First-principles data

The etch step (*CH2)SiF2(CH3) + H2O(g) → *CH3 + SiF2(CH3)(OH)(g) (H2O breaking the last Si-C back bond) on α-cristobalite SiO2(101) slab terminated by 4.9 single Si–OH groups per nm² of surface (1.63 nm² cell) was studied in r²SCAN+rVV10, where its highest occupied level of the slab relative to the vacuum level before reaction equals -8.06 eV, its lowest unoccupied orbital energy of the initial slab on the absolute vacuum scale equals -1.51 eV and its change in surface-normal dipole per cell at the TS vs. the pre-reaction surface (outward positive) equals -0.35 e Å.